Simulation summary

[r²SCAN] ScAsO4 (space group I41/a): net spin moment = 0.00 μ_B/atom
[r²SCAN] Na14Bi5 (space group I-4, no. 82): net spin moment = 0.00 μ_B/atom